HISS predicts that In_Si (next to 4 Mo, 1 Si and 4 Ti) in Ti2Mo3Si4 (P21/c) (substitution level 1/16) has a density of states within about 0.4 eV of the Fermi level of 0.429 states/eV per atom.